First-principles data

| formula | symmetry | theory | remark | highest Γ-point phonon frequency [cm^-1] |
|---|---|---|---|---|
| Mg2Cu3Ge | R-3m | PET-OMat-S (machine-learned potential) | without LO-TO splitting | 297 |